Q: What does DFT-r2SCAN give for Cd<sub>3</sub>ZnBa<sub>2</sub>O<sub>6</sub> [C2, no. 5]?
A: The mean Zn–neighbor distance (5 nearest neighbors) is 2.111 Å and the mean Cd–neighbor distance (5 nearest neighbors) is 2.263 Å.